{"compound": "NF3 on the bare AlN(10-10) surface", "system": "adsorbed as the whole molecule, 1.08 per square nanometre", "method": "r2SCAN+rVV10", "remark": "at best metastable, as a reacted form is lower in r2SCAN+rVV10", "shortest N(adsorbate)-Al(surface) bond length [Å]": 2.27, "largest Δd(F-N) on adsorption [Å]": -0.018}
{"compound": "HMe-amd adsorbed on Al/Rh-terminated RhAl(110)", "system": "HMe-amd: N,N'-dimethylacetamidine", "method": "rev-vdW-DF2", "shortest adsorbate-to-substrate N–Al bond distance [Å]": 1.91, "shortest adsorbate-to-substrate N–Rh bond distance [Å]": 2.41, "shortest adsorbate-to-substrate C–Rh bond distance [Å]": 2.11, "maximum C-N bond length within the adsorbate [Å]": 1.55, "intra-adsorbate C–C bond length [Å]": 1.53}